DFT results

Q: What does r2SCAN meta-GGA give for P substituted for Ni at the Ta-terminated WC-type TaN(0001) // Pnma NiSi(010) coincidence interface (substituting on the most open Ni site, one solute atom per 1.42 nm², matched at 5:19 surface cells, rotated by 7.4°, TaN strained by 3.5% and -3%) (remark: not checked against measurements; an idealized interface, with no sites tried inside the TaN)?
A: The solute segregation energy, referenced to a substitutional site in bulk NiSi (negative values favour segregation) is -2.40 eV.